| Formula | Space group | System | Theory | Remark | Result | experiment |
|---|---|---|---|---|---|---|
| NiAuTe4 | P2/m, #10 | neutral interstitial H atom, 24-atom cell, from the pure elements | PET-OMAD-S (machine-learned potential) | - | formation energy 0.5 eV | - |
| MgScZr2 | Pmm2, #25 | neutral vacancy on the Zr sublattice (next to 2 Mg, 4 Sc and 6 Zr), 32-atom cell | LDA | - | density of states within about 0.4 eV of the Fermi level 1.234 states/eV per atom | - |
| CoPt | R3m, #160 | - | BEEF-vdW | - | density of states within about 0.2 eV of the Fermi level 1.127 states/eV per atom; spin polarisation near the Fermi level -51.97 %; largest spin moment on one atom 1.935 μB | CoPt (CuAuI type, P4/mmm): ordered moment = 1.6 μB (for Co, ordered) |
| Pd4Cu3As | I4/mmm, #139 | As-site P, 1 in 4 | r2SCAN | - | substitution energy -0.1 eV | - |
| alpha-TiCr2 | - | Ti-site Li, 1 in 8 | r2SCAN | - | substitution energy 3.2 eV | - |
| LaZn3N3 | P63/mmc, #194 | Zn-site Ga (4-fold site), 1 in 18 | mBEEF | doubtful | net spin moment of the cell 0.500 μB; largest spin moment on one atom 0.078 μB | - |
| Sc2Mo2C3(001) slab | C2/m, #12 | 10.3 Å film | r2SCAN | - | mean distance to the nearest neighbour 2.088 Å; distance between the film's outermost nuclei 8.504 Å; shortest distance between two atoms 1.917 Å | - |
| Cu7Zn2Ga2(010) slab | Imm2, #44 | 16.2 Å film | r2SCAN | - | surface energy 1.3 J/m2 | - |
| Hf3Cr2N5 | I4/mmm, #139 | - | SevenNet-l3i5 (machine-learned potential) | - | shear modulus (Hill average) 77.96 GPa; Young's modulus (Hill average) 211.9 GPa; elastic constant C11 336.8 GPa; elastic constant C12 195.7 GPa; elastic constant C13 193.6 GPa; elastic constant C33 433.7 GPa | - |
| Cu2SiS3(110) slab | Cmc21, #36 | 5.4 Å film | HSE06+BSE | - | binding energy of the lowest direct exciton 0.992 eV; energy of the lowest bright exciton 1.475 eV | - |
| YNi3Zn2 | Cmmm, #65 | neutral vacancy on the Ni sublattice (12-fold site), 36-atom cell, from the pure elements | HSE06 | doubtful: it includes the strain energy of another functional's geometry | formation energy 1.1 eV | - |
| La3Pt4Ge2 | C2/m, #12 | - | r2SCAN | - | lattice constant a 11.31 Å; lattice constant b 4.337 Å; lattice constant c 8.703 Å; density 10.82 g/cm³; mean distance to the nearest neighbour 2.697 Å; β of the conventional cell 105.2 ° | - |